DFT results

According to r²SCAN+rVV10, the band of the Hf-Cl stretch of Cl bonded to Hf (mixed with the antisymmetric Hf-O stretch of OH bonded to two Hf; the higher in wavenumber of 2 such; one mode per cell) at the reacting site after the step O-HfCl3* + H2O → O-HfCl2(OH)* + HCl (earlier: HfCl4 binds at O-H and loses Cl as HCl) on amorphous HfO2 with a surface OH density of 6.7 nm⁻² (1.2 nm² cell) (remark: such values missed their lab check in r2SCAN+rVV10; one small patch, and a learned potential made the glass; the product may have lower forms; less sure, as it couples to atoms that were held) has a harmonic wavenumber of 355 cm-1.
According to HSE06 at r²SCAN's lattice, the Si–Zn complex (SiGa–ZnGa) in α-GaN (charge 0, C1 symmetry, local vibrational mode: the highest of 8, mainly a stretch of N-Si) has a harmonic wavenumber of 837 cm-1.
At the DFT-PBEsol level, the band of the Si-O stretch of OH bonded to Si (mixed with the motion of the slab's own bonds; 2 modes per cell) at the reacting site before the step O-HfI3* + H2S → O-HfI2(SH)* + HI (earlier: HfI4 binds at O-H and loses I as HI) on SiO2(101) (α-cristobalite, 4.9 single silanols/nm²) (1.6 nm² cell) (remark: such values missed their lab check in r2SCAN+rVV10) shows a harmonic wavenumber (intensity-weighted mean) of 957 cm-1.
At the DFT-r2SCAN level, O on P's site next to Si on In's site in zinc-blende InP in F-43m (charge +2, Cs symmetry, further mode above the host's phonon bands: the highest of 2 calculated, largest on a P with 4 In as neighbours) (remark: the defect has a further local mode, which wasn't calculated) shows a harmonic wavenumber of 354 cm-1.
According to rev-vdW-DF2, the band of the symmetric C-H stretch of CH3 bonded to N (4 modes per cell) at the reacting site after the step Ti(NMe2)4 → Ti(NMe2)3* + NMe2* on bare Ru(0001) surface (1.0 nm² cell) (remark: such values missed their lab check in r2SCAN+rVV10; the product may have lower forms) has a harmonic wavenumber (intensity-weighted mean) of 2833 cm-1.
According to PBEsol at r²SCAN's lattice, a P atom occupying a Ge lattice site (PGe) in α-quartz GeO2 in P3121 (charge +1, C2 symmetry, local vibrational mode: the 2nd highest of 9, mainly a stretch of O-P) (remark: its lab check passed, but had no case like this) has a harmonic wavenumber of 1047 cm-1.
According to DFT-r2SCAN, S on the Zn site (SZn) in cubic ZnS (charge +2, Cs symmetry, further mode above the host's phonon bands: the 6th highest of 7 calculated, largest on an S with 4 Zn as neighbours) (remark: the structure may be metastable in r2SCAN; the ground state's spin is unsure; the defect has a further local mode, which wasn't calculated) has a harmonic wavenumber of 366 cm-1.
At the rev-vdW-DF2 level, the band of the bend of OH bonded to two Sr (mixed with the Ti-O stretch of OH bonded to two Sr and Ti; skeletal bend at OH bonded to two Sr and Ti; 5 modes per cell) on hydroxylated tetragonal SrTiO3(001), SrO-ended, with 3.3 OH that bridge two Sr and 3.3 lattice OH per nm² (1.2 nm² cell) (remark: such values missed their lab check in r2SCAN+rVV10; the real surface's full reconstruction is left out) shows a harmonic wavenumber (intensity-weighted mean) of 471 cm-1.
At the DFT-r2SCAN level, the C–Y complex (CAl–YAl) in alpha-Al2O3 in R-3c (charge -1, C1 symmetry, further mode above the host's phonon bands: the 2nd highest of 2, largest on an O with 3 Al as neighbours) (remark: the structure may be metastable in r2SCAN) shows a harmonic wavenumber of 926 cm-1.
According to DFT-PBEsol, the band of the antisymmetric deformation of CH3 bonded to C (mixed with the antisymmetric deformation of CH3 bonded to N; scissor of CH2 bonded to C and N; 7 modes per cell) at the reacting site after the step N-H* + Hf(NEtMe)4 → N-Hf(NEtMe)3* + HNEtMe on silicon (100)-(2×1) surface with one NH2 group and one hydrogen atom per dimer and the groups lined up on one side of the row (1.2 nm² cell) (remark: the product may have lower forms) has a harmonic wavenumber (intensity-weighted mean) of 1418 cm-1.
According to rev-vdW-DF2, the band of the rock of CH2 bonded to C and N (mixed with the rock of CH3 bonded to C; one mode per cell) at the reacting site after the step N-H* + Hf(NEtMe)4 → N-Hf(NEtMe)3* + HNEtMe on β-Si3N4(0001) functionalized with NH2 at 6.0/nm² and NH at 6.0/nm² (1.5 nm² cell) (remark: such values missed their lab check in r2SCAN+rVV10; the product may have lower forms) has a harmonic wavenumber of 782 cm-1.
According to DFT-PBEsol, the As–H complex (As_Ge–H_i) in diamond-cubic Ge (at the measured lattice, charge 0, C3v symmetry, local vibrational mode: the highest of 2, mainly a stretch of Ge-H) (remark: the cell may be too small) has a harmonic wavenumber (64-site cell, one k-point) of 1603 cm-1.
According to DFT-PBEsol, the band of the O-H stretch of hydrogen-bonded OH bonded to Si (one mode per cell) at the reacting site after the step O-Si(SiCl3)Cl2* + H2O → O-Si(SiCl3)Cl(OH)* + HCl (earlier: Si2Cl6 binds at O-H and loses Cl as HCl; SiCl3 = trichlorosilyl) on amorphous InGaZnO4 with a surface OH density of 6.9 nm⁻² (1.2 nm² cell) (remark: such values missed their lab check in r2SCAN+rVV10; one small patch, and a learned potential made the glass; another conformer than in r2SCAN+rVV10; the product may have lower forms) has a harmonic wavenumber of 2749 cm-1.
At the rev-vdW-DF2 level, the band of the antisymmetric deformation of CH3 bonded to Si (6 modes per cell) at the reacting site after the step O-H* + SiMe3(NMe2) → O-SiMe3* + HNMe2 on (110) face of GaAs whose topmost Ga atoms each carry one OH and whose topmost As atoms each carry one H (1.4 nm² cell) (remark: the product may have lower forms) shows a harmonic wavenumber (intensity-weighted mean) of 1411 cm-1.
At the RPBE at r²SCAN's lattice level, the C–F complex (CSi–FC) in 4H-SiC in P63mc (4H polytype, charge +2, Cs symmetry, local vibrational mode: the highest of 3, mostly of atoms other than the defect's C and F, in a phonon gap) (remark: its lab check passed, but had no case like this) shows a harmonic wavenumber of 707 cm-1.
At the RPBE at r²SCAN's lattice level, the Si–Te complex (SiAl–TeAs) in cubic AlAs (charge 0, C3v symmetry, local vibrational mode: the 3rd highest of 3, in a phonon gap) (remark: its lab check passed, but had no case like this) shows a harmonic wavenumber (64-site cell, one k-point) of 245 cm-1.